Q: What does DFT-r2SCAN give for the N_O-H complex near the amorphous Al2O3/bixbyite In2O3(001) interface (0.1 Å from interface 1, on the bixbyite In2O3 side) (remark: one site in one model; a metastable level in HSE06; the passivant doesn't stay bonded at the defect; includes a wider rearrangement of the stack; the same calculation in HSE06 missed its lab check)?
A: The transition level above valence band of bixbyite In2O3 (+4/+3) is 0.38 eV, the transition level above valence band of bixbyite In2O3 (+3/+2) is 0.65 eV and the transition level above valence band of bixbyite In2O3 (+2/+1) is 0.47 eV.